Compound & System & Method & Remark & Segregation energy from a substitutional site in bulk Cu (negative if bound) [eV] \\
\hline
P at the Σ9 (114)[1-10] symmetric tilt grain boundary in fcc Cu & substituting for Cu on the boundary plane, one solute atom per 1.08 nm² & r²SCAN & this method missed its lab check & -0.22 \\